Simulation summary

AlH(CH₃)₂ on Br-precovered (7.3 nm⁻²) Al-terminated γ-TiAl(110), surface cell area 1.37 nm² by rev-vdW-DF2 (remark: the surface itself rearranges; the layer has a lower arrangement that the search missed; may include a further rebuilding of the surface) → shortest bond from adsorbate H to surface Al 1.73 Å, longest Al-C bond length within the adsorbate 1.97 Å, Al-H bond length within the adsorbate 1.71 Å